Simulation summary

compound, system, theory, remark, q for all EF within the Si band gap [e]
O interstitial near the interfaces of a HfO₂/SiO₂/Si(110) gate stack, "0.9 Å into the amorphous SiO2 from interface 3, the second interface of SiO2 with HfO2, bonded to 1 Hf + 1 O + 1 Si at charge 0, bonded to 1 Hf + 1 Si at charge -2", HSE, one site in one model; shallow levels aren't counted; includes a wider rearrangement of the stack, -2
N on Si's site with added H near the interface of Si4O5N2 on Si(001), 7.3 Å into the Si from interface 1, HSE, one site in one model; shallow levels aren't counted; the passivant doesn't stay bonded at the defect, 0.00
O vacancy near the interface in Al₂O₃/SiO₂/Si(001), "0.0 Å into the amorphous SiO2 from interface 4, the lower (001) face of Si against SiO2, at a site bonded to 2 Si", r²SCAN, one site in one model; shallow levels aren't counted, 0.00
regular Si atom (as a self-trapping site) near the interface of SiO2 on Si(001) (model 4), "2.9 Å into the amorphous SiO2 from interface 1, at a site bonded to 4 O", HISS, one site in one model; shallow levels aren't counted, 0.00
an O vacancy with added 2 F near the interface of Al2O3 on Si(001), "0.2 Å into the amorphous Al2O3 from interface 1, the upper (001) face of Si against Al2O3", r²SCAN, one site in one model; shallow levels aren't counted, 0.00
Si(001)/Si₂N₂O interface, "Si dangling bond (backed by three Si, a centre of the Pb family) with P in place of the Si near the interface, 0.9 Å into the Si from interface 1", HSE, one site in one model; shallow levels aren't counted, 0.00
O interstitial close to the Si(001)/HfO₂ interface, "0.6 Å into the Si from interface 2, the lower (001) face of Si against HfO2, bonded to 2 Si at charge 0, bonded to 1 Hf + 1 Si at charge -2", TASK, one site in one model; shallow levels aren't counted, 0.00
Si vacancy–H complex near the Si₃N₄/Si(001) interface, 1.2 Å into the Si from interface 1, HISS, one site in one model; shallow levels aren't counted; includes a wider rearrangement of the stack, -1
O interstitial near the interfaces of a Hf₀.₅Zr₀.₅O₂/SiO₂/Si(001) gate stack, "0.7 Å into the amorphous SiO2 from interface 2, the first interface of SiO2 with Hf0.5Zr0.5O2, bonded to 1 Hf + 2 Zr at charge 0, bonded to 1 Hf + 2 Si at charge -2", r²SCAN, one site in one model; shallow levels aren't counted; its depth differs with its charge, -2